First-principles data

ordered YSc$_{1.5}$In$_{1.5}$N$_{4}$ (C2/m), point defect P$_\text{N}$ (site 3 of 5), 1 out of 16 by r2SCAN0 => calculated maximum bandgap in the neighbourhood of the Fermi energy 2.815 eV, calculated E$_{gap}$ (HOMO-LUMO) 2.815 eV
As2 Nb1 Si2 Ti1 (P4mm), neutral point defect V$_\text{Si}$, vs. pure elements, 24 atoms/cell by SCAN (remark: doubtful: it includes the strain energy of another functional's geometry) => defect formation energy 2.1 eV